Simulation summary

compound	symmetry	functional	other spins edge below the valence band top [eV]	other spins edge above the conduction band bottom [eV]
intermetallic KEuHgBi	F-43m, #216	r2SCAN+rVV10	0.50	0.27